Calculated properties

Formula & Functional & Remark & Result \\
\hline
the reaction CH3N(C)CH2C(CH)O* → CH3N(C)CH2CO* + CH* on Ni(111) & harmonic transition-state theory on optB88-vdW//rev-vdW-DF2 & the same calculation in rev-vdW-DF2 missed its lab check on barriers & log10(k$_{1}$/s⁻¹), forward step, T = 200 °C 6.3; log10(k$_{1}$/s⁻¹), forward step, T = 300 °C 7.6; log10(k$_{1}$/s⁻¹), forward step, T = 400 °C 8.5; 300 °C reverse rate constant per site at unit coverages, log10(k/s⁻¹) 6.7 \\
reaction TiBr4* + Si* → TiBr3* + SiBr* on Si-terminated TiSi(210) (axes b < c < a) & harmonic transition-state theory on RPBE//rev-vdW-DF2 & - & common logarithm of the rate constant of the forward reaction in s⁻¹ per site, at 200 °C and unit coverages 7.8; common logarithm of the rate constant of the forward reaction in s⁻¹ per site, at 300 °C and unit coverages 8.5; common logarithm of the rate constant of the forward reaction in s⁻¹ per site, at 400 °C and unit coverages 9.1; 300 °C reverse rate constant per site at unit coverages, log10(k/s⁻¹) 6.2 \\